Computed values

According to ωB97M-V/SMD//B3LYP-D4, SiF2-Si bond cleavage on model Si(100) (edge of a Si10 cage, H caps, etchant: HF2⁻, solvent: water) (microsolvated by 3 extra waters, 1 mol/L etchant, associative route) (remark: this method missed its lab check; no saddle was found, so a constrained structure stands in for it) has a Gibbs energy of the second transition state relative to the separated reactants (Si-Si breaks, 25 °C) of 35.8 kJ/mol.
At the ωB97M-V/C-PCM//B3LYP-D4 level, the cleavage of the Si-N bond in Si(NH2)3-NHSi(OH)3 (a Si3N4 model cluster) by aqueous F⁻ (microsolvated by 3 extra waters, 1 mol/L etchant, associative route) (remark: this method missed its lab check; in ωB97M-V/SMD it lies below a neighboring minimum, so is no barrier from that side) shows a Gibbs energy of the second transition state relative to the separated reactants (H transfer, 25 °C) of 41.2 kJ/mol and a Gibbs energy of the fourth transition state relative to the separated reactants (H transfer, 25 °C) of 42.1 kJ/mol.